Computed values

- amorphous-phase Y₂O₃, reaction Y-O + H2 → Y-H + H-O of one molecule with one Y-O bond, before the molecule is introduced, representative 2.29 Å Y–O bond, attacked Y with 6 O neighbours, leaving O with 4 Y at 99°, 114°, 120° to the bond: r2SCAN+rVV10 (remark: a learned potential made the glass) net charge on the attacked Y by Bader partitioning 2.23 e, Bader charge on the leaving O atom -1.46 e